cubic magnesium zinc manganese telluride (Mg24Zn7MnTe32) (P-43m, #215) was studied in r2SCAN+rVV10, where its ΔE_f equals -0.89 eV atom⁻¹.
Within DFT-r2SCAN, orthorhombic manganese cobalt germanide (Mn5Co6Ge) (Immm, #71) is found to have a ΔE_f of -0.17 eV atom⁻¹.
orthorhombic intermetallic CaCo2Ga3 (Cmcm, #63) was studied in DFT-r2SCAN, where its ΔE_f equals -0.34 eV atom⁻¹.
Within DFT-HSE06, orthorhombic silver niobium oxide (AgNbO3) (Cmcm, #63) is found to have a ΔE_f of -1.93 eV atom⁻¹.
In the lab, Sr3Fe2O6 (I4/mmm) shows a formation enthalpy of -684.6 kcal/mol, or -2.699 eV/atom (298 K). Within r2SCAN+rVV10, Ruddlesden-Popper Sr3Fe2O6 is found to have a ΔE_f of -2.58 eV atom⁻¹.
Within DFT-r2SCAN, cubic Ti8BC7 (Fm-3m, #225) is found to have a ΔE_f of -0.90 eV atom⁻¹.
Within DFT-r2SCAN, Al24WB7N32 (P1) is found to have a ΔE_f of -1.29 eV atom⁻¹.
monoclinic MnTa4C2S4 (P2/m, #10) was studied in r2SCAN+rVV10, where its ΔE_f equals -1.05 eV atom⁻¹.